Calculated properties

cleavage of iodine from surface-bound SiCl2I, with SiCl2 and I both staying adsorbed, on TaSi2(10-12) terminated by silicon by harmonic transition-state theory on optB88-vdW//rev-vdW-DF2 (remark: the same calculation in rev-vdW-DF2 missed its lab check on barriers) → log10 k_fwd (s⁻¹) at 200 °C 11.7, log10 k_fwd (s⁻¹) at 300 °C 11.9, log10 k_fwd (s⁻¹) at 400 °C 12.0
reaction Mo((CH3)3CN)2(HN(CH3)2)N* → Mo((CH3)3CN)2N* + HN(CH3)2* on Mo/N-terminated β-Mo2N(001) by harmonic transition-state theory on optB88-vdW//rev-vdW-DF2 (remark: the same calculation in rev-vdW-DF2 missed its lab check on barriers; the program warned about an electronic state) → log10 k_fwd (s⁻¹) at 200 °C 10.0, log10 k_fwd (s⁻¹) at 300 °C 10.4, log10 k_fwd (s⁻¹) at 400 °C 10.6, log10 of the reverse reaction rate per site in s⁻¹ at unit coverages and 300 °C 3.9
scission of SiH2I* into SiHI* and H* on Si-terminated MnP-type RhSi(011) (cell axes ordered b < a < c) by harmonic transition-state theory on rev-vdW-DF2 (remark: this method missed its lab check on barriers) → log10 k_fwd (s⁻¹) at 200 °C 9.7, log10 k_fwd (s⁻¹) at 300 °C 10.4, log10 k_fwd (s⁻¹) at 400 °C 10.9, log10 of the reverse reaction rate per site in s⁻¹ at unit coverages and 300 °C 9.6
H2* → 2 H* on C6H6-precovered Mo(110) (1.1 C6H6/nm²), lateral cell area: 1.75 nm² by harmonic transition-state theory on optB88-vdW//rev-vdW-DF2 (remark: the same calculation in rev-vdW-DF2 missed its lab check on clean surfaces' barriers) → log10 k_fwd (s⁻¹) at 200 °C 13.0, log10 k_fwd (s⁻¹) at 300 °C 13.1, log10 k_fwd (s⁻¹) at 400 °C 13.1, log10 of the reverse reaction rate per site in s⁻¹ at unit coverages and 300 °C 4.7, common logarithm of the reaction probability per surface collision from the gas phase at 300 °C, layer blocking not included 0.0
Al–Cl bond cleavage in adsorbed Al(N(CH3)2)Cl to give adsorbed Al(N(CH3)2) and Cl on Al/Rh-terminated RhAl(110) by harmonic transition-state theory on r2SCAN+rVV10//rev-vdW-DF2 (remark: the same calculation in rev-vdW-DF2 missed its lab check on barriers) → log10 k_fwd (s⁻¹) at 200 °C 7.1, log10 k_fwd (s⁻¹) at 300 °C 8.3, log10 k_fwd (s⁻¹) at 400 °C 9.1, log10 of the reverse reaction rate per site in s⁻¹ at unit coverages and 300 °C 10.4
surface reaction cyclo[CH2CH2CH2CH2CH2CH2CHCH](ads) → cyclo[CH2CH2CH2CHCH2CH2CHCH](ads) + H(ads) on PtSi(011) (Si termination, b < a < c setting) by harmonic transition-state theory on r2SCAN+rVV10//rev-vdW-DF2 (remark: the same calculation in rev-vdW-DF2 missed its lab check on barriers) → log10 k_fwd (s⁻¹) at 200 °C -9.5, log10 k_fwd (s⁻¹) at 300 °C -5.6, log10 k_fwd (s⁻¹) at 400 °C -2.9, log10 of the reverse reaction rate per site in s⁻¹ at unit coverages and 300 °C -9.3, log10 of the reactive sticking coefficient at 300 °C -5.2
reaction Ru(tmm)(CO)2* → Ru(tmm)(CO)* + CO* on Al-terminated RuAl(100), tmm: trimethylenemethane by harmonic transition-state theory on r2SCAN+rVV10//rev-vdW-DF2 (remark: the same calculation in rev-vdW-DF2 missed its lab check on barriers; a bond is so stretched that an adsorbate may be little more than its pieces; the barrier may be far too high, as the path may not begin at the reactant's lowest pose) → log10 k_fwd (s⁻¹) at 200 °C -2.9, log10 k_fwd (s⁻¹) at 300 °C -0.3, log10 k_fwd (s⁻¹) at 400 °C 1.5
breakup of surface-bound C2H4 into surface-bound CH2CH and H fragments on (021)-oriented, Si-terminated C49 TiSi2 (crystal axes chosen so that a < c < b) by harmonic transition-state theory on rev-vdW-DF2 (remark: this method missed its lab check on barriers) → log10 k_fwd (s⁻¹) at 200 °C 5.7, log10 k_fwd (s⁻¹) at 300 °C 6.9, log10 k_fwd (s⁻¹) at 400 °C 7.8, log10 of the reverse reaction rate per site in s⁻¹ at unit coverages and 300 °C 5.6, log10 of the reactive sticking coefficient at 300 °C -0.3
CNH2* dissociation into NH2* and C* on the Al/Co-terminated CoAl(110) surface by harmonic transition-state theory on optB88-vdW//rev-vdW-DF2 (remark: the same calculation in rev-vdW-DF2 missed its lab check on barriers) → log10 k_fwd (s⁻¹) at 200 °C -1.8, log10 k_fwd (s⁻¹) at 300 °C 0.8, log10 k_fwd (s⁻¹) at 400 °C 2.6, log10 of the reverse reaction rate per site in s⁻¹ at unit coverages and 300 °C 4.3
the reaction CH3C(CH2)NCCH2* → CH3C(CH2)N* + CH2C* on Si-terminated NiSi2(111) by harmonic transition-state theory on RPBE//rev-vdW-DF2 → log10 k_fwd (s⁻¹) at 200 °C 0.7, log10 k_fwd (s⁻¹) at 300 °C 2.8, log10 k_fwd (s⁻¹) at 400 °C 4.3, log10 of the reverse reaction rate per site in s⁻¹ at unit coverages and 300 °C 5.3, log10 of the reactive sticking coefficient at 300 °C -7.1
reaction of adsorbed Ta(CH3)4Cl with adsorbed H to form adsorbed Ta(CH3)3Cl and adsorbed CH4 on the Al-terminated (110) facet of Al3Ta by harmonic transition-state theory on optB88-vdW//rev-vdW-DF2 (remark: the same calculation in rev-vdW-DF2 missed its lab check on barriers; a lower path, on which other bonds change too, may exist; a lower minimum lies just before the saddle) → log10(kf/s⁻¹) at 200 °C, per site at unit coverages 6.6, log10(kf/s⁻¹) at 300 °C, per site at unit coverages 7.9, log10(kf/s⁻¹) at 400 °C, per site at unit coverages 8.7
decomposition step of surface-bound cyclic C(CHCH3)CHCHCHCH to cyclic C(CHCH2)CHCHCHCH plus adsorbed H on Rh(111) by harmonic transition-state theory on RPBE//rev-vdW-DF2 → log10 k_fwd (s⁻¹) at 200 °C 5.9, log10 k_fwd (s⁻¹) at 300 °C 7.1, log10 k_fwd (s⁻¹) at 400 °C 7.9, log10 of the reverse reaction rate per site in s⁻¹ at unit coverages and 300 °C 6.9, log10 of the reactive sticking coefficient at 300 °C 0.0